Calculated properties

Calculations on MnBeF4 (Cmcm, no. 63) (double counting: following, kelvin: 600) with PBEsol+DMFT at 600 K, paramagnetic yield an E_g (DMFT, paramagnetic) of 7.8 eV, a largest persistent on-site moment along one axis in the paramagnetic DMFT solution of 4.9 μ_B and a maximum DMFT instantaneous local moment √⟨m_z²⟩ of 4.94 μ_B. With PBE, we obtain for NbFeAs (P-62m) a total magnetic moment per atom of 0.00 μB per atom. Calculations on InAg2Lu2 (P4/mbm, no. 127) with r2SCAN yield a total magnetic moment per atom of 0.00 μB per atom. Calculations on KSiO4H3 (R3, no. 146) with r2SCAN+rVV10 yield a calculated direct gap E_g^dir of 5.65 eV.